First-principles data

r²SCAN+U run on ferric sulfate (Fe2(SO4)3) (R-3) finished: hole mass (in the ab plane) = 16 m_e, hole mass (along c) = 8.9 m_e
r²SCAN+rVV10 run on TlLuSe2 (R-3m) finished: hole mass (in the ab plane) = 0.48 m_e, hole mass (along c) = 0.15 m_e
r²SCAN+rVV10 run on TlCl2 (I4_1/a) finished: hole mass (in the ab plane) = 7.7 m_e, hole mass (along c) = 4.5 m_e
r²SCAN+rVV10 run on AcIBr2 (Cmcm) finished: hole mass (along c) = 0.62 m_e, hole mass (along a) = 1.7 m_e, hole mass (along b) = 4.2 m_e
r²SCAN run on LiBiIn2O6 (R3) finished: hole mass (in the ab plane) = 4.5 m_e, hole mass (along c) = 3.8 m_e
r²SCAN run on Cs2Mg(H2P2O7)2·2H2O (P-1) finished: hole mass (at 3° from b) = 19 m_e
r²SCAN+rVV10 run on LiSiH6I (P1) finished: hole mass (at 8° from [01−1]) = 5.3 m_e, hole mass (at 24° from b) = 15 m_e, hole mass (at 10° from the normal to the bc plane) = 21 m_e
r²SCAN run on BaMg2(AsO4)2 (R-3) finished: hole mass (in the ab plane) = 3.2 m_e, hole mass (along c) = 3.1 m_e
r²SCAN run on FeCr2SeS3 (Imm2) finished: hole mass (along b) = 3.1 m_e, hole mass (along a) = 4.5 m_e, hole mass (along c) = 4.6 m_e
r²SCAN run on Ba5Ru2O10 (P6_3/mmc) finished: hole mass (along c) = 9.7 m_e
r²SCAN+rVV10 run on Ag3CuI4 (I-42m) finished: hole mass (in the ab plane) = 0.98 m_e, hole mass (along c) = 0.97 m_e
r²SCAN run on CuNbO3 (R-3c) finished: hole mass (in the ab plane) = 2.9 m_e, hole mass (along c) = 4.2 m_e
r²SCAN+rVV10 run on UO2(C2O4)·3H2O (P2_1/c) finished: hole mass (at 25° from [101]) = 1.4 m_e, hole mass (at 7° from [10−1]) = 14 m_e, hole mass (along b) = 31 m_e
r²SCAN+rVV10 run on SrIBr2 (C2/m) finished: hole mass (along b) = 0.89 m_e, hole mass (at 25° from [101]) = 44 m_e
r²SCAN+rVV10 run on Cs4AgIBr2 (P2/m) finished: hole mass (along b) = 1.3 m_e, hole mass (at 12° from [10−1]) = 15 m_e
r²SCAN+U+rVV10 run on C2H8N2O7V2Zn2 (P2_1) finished: hole mass (along b) = 6.4 m_e, hole mass (at 10° from a) = 11 m_e, hole mass (at 10° from the normal to the ab plane) = 35 m_e